Calculated properties

With r²SCAN, we obtain for an In atom (bonded to 6 O; 2.94 Å from the defect) at interstitial H (charge -1; as H on metal; nearest metals In at 1.8 Å, Zn at 1.9 Å, In at 2.8 Å, Zn at 2.9 Å and In at 2.9 Å) in amorphous In-Zn oxide (In:Zn = 5:1) (remark: not checked against measurements; a learned potential made the glass; usually not the lowest form at this charge; without the cell's charged background, about 0.2 eV higher per unit of positive charge; with the core hole its sign may differ) an initial-state In 1s binding-energy shift (relative to its element's mean in the defect-free film) of -0.13 eV and an initial-state In 1s binding-energy shift (relative to the same atom without the defect) of -0.21 eV. With r²SCAN, we obtain for an In atom (bonded to 6 O; 2.84 Å from the defect) at interstitial H (charge +1; as a hydroxyl; nearest metals Ga at 2.6 Å, In at 2.7 Å, In at 2.8 Å, In at 2.8 Å and Ga at 3.1 Å) in indium gallium oxide (amorphous, 2 In per 1 Ga) (remark: not checked against measurements; a learned potential made the glass; without the cell's charged background, about 0.2 eV higher per unit of positive charge; with the core hole its sign may differ) an initial-state In 1s binding-energy shift (relative to its element's mean in the defect-free film) of -0.07 eV and an initial-state In 1s binding-energy shift (relative to the same atom without the defect) of 0.36 eV. With r²SCAN, we obtain for an In atom (bonded to 5 O; 2.19 Å from the defect) at an O vacancy (charge +2; the missing O was bonded to 2 In and 2 Zn; nearest metals Zn at 2.0 Å, In at 2.2 Å, Zn at 2.3 Å, In at 2.4 Å and In at 3.6 Å) in indium zinc oxide (amorphous, 2 In per 1 Zn) (remark: not checked against measurements; a learned potential made the glass; includes a lasting rearrangement of the glass; without the cell's charged background, about 0.2 eV higher per unit of positive charge; with the core hole its sign may differ) an initial-state In 1s binding-energy shift (relative to its element's mean in the defect-free film) of 0.22 eV and an initial-state In 1s binding-energy shift (relative to the same atom without the defect) of -0.01 eV.